We ran r2SCAN+rVV10 on GeAs2Te4 (R3m) and found that its calculated VBM–CBM gap is 0.00 eV.